Computed values

## GaTlO2 (Ima2)
r2SCAN meta-GGA results
ΔEf: -1.57 eV atom⁻¹

## C14H10CuO4 (P21/c)
r²SCAN+rVV10 results
principal component of the electric field gradient at the copper site: -5.64 ×10²¹ V/m²
EFG asymmetry parameter η at the Cu site: 0.95
magnitude of e²qQ/h at the Cu site: 30.0 MHz
highest Cu NQR frequency: 17.1 MHz

## Tl2AlCr2Te6 (C2/m)
r²SCAN+rVV10 results
magnetic moment: 0.51 μB per atom

## HfZrGa6 (P4/mmm)
r2SCAN meta-GGA results
ΔEf: -0.42 eV atom⁻¹

## KMgMoF6 (Imma)
HSE06 hybrid DFT results
largest sphere-integrated Mo moment magnitude: 1.74 Bohr magnetons

## Zr4Cu3SrO12 (Im-3)
r²SCAN+U results
volume: 11.9 Å3/atom

## La2Pd17 (R-3m)
r2SCAN meta-GGA results
ΔEf: -0.36 eV atom⁻¹

## Sr8CuGa2 (C2/m)
r2SCAN meta-GGA results
shear modulus μ: 11.1 GPa
E: 27.6 GPa
ν: 0.25
volumetric mass density: 3.58 g/cm3
K: 17.5 GPa
Ranganathan–Ostoja-Starzewski anisotropy index: 1.0